At the r2SCAN level, an H atom (neighbours Ga at 1.55 Å (which has 3 O); nearest O at 2.48 and 2.64 Å) at an O vacancy with one H 3.8 Å away (charge -1; as H on metal; the missing O was bonded to 3 Ga; the metals nearest to the vacant site are Ga at 1.4 Å, In at 2.1 Å, Zn at 2.4 Å, Ga at 3.3 Å and Ga at 3.4 Å) in amorphous In-Ga-Zn oxide (In:Ga:Zn = 1:3:2) (remark: such values missed their lab check, which had only other elements; a learned potential made the glass; metals trap two of the electrons, and in HSE06 such forms are almost never as stable as charge +1) shows a ²H quadrupolar coupling constant (C_Q) of 0.074 MHz and an electric field gradient asymmetry parameter of 0.08. At the PBEsol at r2SCAN's lattice level, the In-N pair (In(Sn)–N(O)) in tetragonal tin monoxide (charge state 0, Cs symmetry) shows an average N–Sn bond length over 3 bonds to the defect N of 2.162 Å.